{"formula": "initially bare CoSi2(111), ending in a Si-Co-Si trilayer, after adsorbing 12.8 Br per nm²", "case": "1.10 nm² cell", "xc": "r²SCAN+rVV10", "remark": "a rebuilt layer, which a real surface needn't reach", "mean Bader charge before the modification (surface Co bonded to 1 Br of the added atoms) [e]": -1.02, "mean Bader charge after the modification (surface Co bonded to 1 Br of the added atoms) [e]": -0.54, "mean length of the intact back bonds to Si before the modification (surface Co bonded to 1 Br of the added atoms) [Å]": 2.291, "mean length of the intact back bonds to Si after the modification (surface Co bonded to 1 Br of the added atoms) [Å]": 2.330}